Calculated properties

Calculations on NdPaO4 in Fd-3m, No. 227 with fully quasi-harmonic phonons in HSE06 (with r2SCAN's k-mesh correction) yield an αV/3 (300 K, full QHA, HSE06) of 10.4 ppm/K.